Crystal & Space group & Theory & Remark & Energy of mixing ΔE$_{mix}$ (reference states: In$_{3}$SbSe$_{2}$ and In$_{3}$SbS$_{2}$, both in space group I4/mmm) [meV/atom] \\
\hline
In$_{6}$Sb$_{2}$Se$_{3}$S & No. 38 & PET-OMAD-S (machine-learned potential) & doubtful: the cell and its end members may not have kept one structure & 1.158 \\